Calculated properties

Task: estimate the rev-vdW-DF2 result for C2H4 on the (111) surface of platinum.
Answer: minimum bond length from adsorbed-species carbon to surface platinum 2.11 Å, d(C–H) in the adsorbate 1.10 Å and intra-adsorbate C–C bond length 1.49 Å